{"compound": "Cu4P", "space_group": "I-42m, #121", "method": "DFT (r2SCAN)", "density of electronic states at εF [per eV per atom]": 0.19}
{"compound": "Ba8Sc", "space_group": "I4/mmm, #139", "method": "DFT (r2SCAN)", "density of electronic states at εF [per eV per atom]": 1.01}
{"compound": "Hf5Mn4Cu", "space_group": "P4/mmm, #123", "method": "DFT (r2SCAN)", "density of electronic states at εF [per eV per atom]": 0.87}
{"compound": "Y5Ir4Ge10", "space_group": "P4/mbm, #127", "method": "DFT (r2SCAN)", "density of electronic states at εF [per eV per atom]": 0.35}